Simulation summary

crystal & space group & method & remark & formation energy [eV/atom] \\
\hline
AlPtCoTa & Pmma & DFT (r2SCAN) & - & -0.41 \\
AlCuNiHf & P-3m1 & r2SCAN+rVV10 & - & -0.51 \\
InTi4 & Immm & rSCAN & doubtful: it includes the strain energy of another functional's geometry & -0.11 \\
CaGeN & P4/nmm & DFT (LDA) & - & -0.90 \\